Computed values

[optB88-vdW//rev-vdW-DF2] adsorbed Hf(NH2)I3 on Hf/N-terminated HfN(100) (remark: the same calculation in rev-vdW-DF2 missed its lab check): formation energy relative to Hf(s), HI(g), NH3(g) and H2(g) = -9.54 eV
[r²SCAN+rVV10] clean InN(000-1)-(2×2) with In adatoms, reaction Ga(CH3)3(g) → Ga(CH3)2* + CH3* (dissociative adsorption; Ga(CH3)2 goes to the N rest atom and CH3 to the In adatom) at an adatom and the nearest rest atom (bare In and bare N), 1.30 nm² cell: change in activation energy on including ZPE, with the adsorbed state as the initial state = -0.01 eV, ZPE(TS) − ZPE(separated reactants) = 0.00 eV, ZPE contribution to the adsorption energy of the precursor state before reaction = 0.00 eV, change in the product's energy relative to the separated reactants on including ZPE = 0.02 eV